Computed values

Crystal & Space group & Case & Method & Result \\
\hline
tetragonal GeHgRb2Se4(100) & I-4, tetragonal & 3.9 Å thick & DFT-LDA & electron affinity (EA) 3.98 eV \\
palmierite-type K2Mo2O8Pb & - & - & GGA-PBEsol & reciprocal of the direction-averaged inverse hole effective mass 0.989 m0 \\
LaCrF6 & Fm-3m & neutral Cr-on-La antisite, 32-atom cell & BEEF-vdW & total magnetic moment per cell 15 μ_B; maximum atom-resolved spin moment 2.874 μ_B \\
monoclinic Al6AsNSb4 & C2, monoclinic & - & GGA-PBEsol & electronic DOS in a window of about ±0.4 eV centered on the Fermi energy 0.174 states/eV per atom; Hill-averaged shear modulus G_H 31.72 GPa; E_VRH 82.33 GPa; ν_H 0.298 \\